Calculations on BaAu (R-3m) with HSE06 (remark: doubtful) yield a near-Fermi-level density of states (DOS, window half-width ≈ 0.2 eV) of 0.465 states/eV per atom and an avg. Fermi velocity vF of 4.808 10⁵ m/s.
Calculations on CaLaPTe (R3m) with LDA (remark: without LO-TO splitting) yield a highest Γ-point phonon frequency of 241 cm⁻¹.
With r²SCAN+D4, we obtain for trigonal BaP2O6 (P-31m) a static dielectric constant of 9.9.
Calculations on orthorhombic VMoPt4 (Pmmm) with PBEsol yield a cell volume per atom of 14.5 Å^3/atom.
With PET-OMat-S (machine-learned potential), we obtain for tetragonal Hg2SnGeP4 (I-4) a lowest zone-center optical phonon frequency (negative if imaginary) of 34.84 cm⁻¹.
With r2SCAN, we obtain for orthorhombic Cs3TaO2S2 (Imm2) (at 1.5 GPa) a cell volume per atom of 31.4 Å^3/atom.
With PBEsol, we obtain for KMgBO3 (C2/c) an electron effective mass m* of 0.48 m_e.
With PBEsol, we obtain for hexagonal ZrNiP (P-6m2) a formation energy of -1.26 eV/atom.
With r2SCAN, we obtain for monoclinic AlNbO4 (C2/m) a formation energy of -3.16 eV/atom.
With HSE06, we obtain for trigonal Li2SrTe2 (P-3m1) a calculated direct band gap of 3.754 eV.
Calculations on monoclinic Sr2ZnO2Cl2 (C2/m) with r2SCAN yield a cell volume per atom of 20.3 Å^3/atom.
Calculations on tetragonal V4Pd (I4/mmm) with r2SCAN yield a calculated band-gap energy of 0.00 eV.
Calculations on rhombohedral RbCrS2 (R3m) (+2% biaxial strain in the (10-10) plane, other dimensions held) with revTPSS yield a highest spin magnetic moment among all atomic sites of 3.021 μ_B.
With HSE06, we obtain for tetragonal Mo5RhAl2 (P-4m2) a near-Fermi-level density of states (DOS, window half-width ≈ 0.2 eV) of 0.557 states/eV per atom.
Calculations on TaNiCo3Cu (R3m) with r2SCAN yield a calculated band-gap energy of 0.00 eV.
With r2SCAN, we obtain for hexagonal LaPtSn (P-6m2) (-3.6% biaxial strain in the (11-20) plane, other dimensions held) a lowest zone-center optical phonon frequency (negative if imaginary) of 83.75 cm⁻¹.